| compound | symmetry | theory | remark | result |
|---|---|---|---|---|
| TiAg₂ | P4/nmm | GGA-PBEsol | - | ΔEf -0.05 eV/atom |
| Cu₄Fe₂SiGeS₈ | Pm | HSE | - | softest optical mode frequency at q = 0 (negative if unstable) 62.72 cm⁻¹ |
| Cd₃ZnSe₃Te | Pm | r2SCAN+SOC | doubtful: it includes the strain energy of another functional's geometry | ΔEf -0.72 eV/atom |
| ZrMo₃CN | Imm2 | SevenNet-0 (machine-learned potential) | - | volume 13.3 Å3/atom |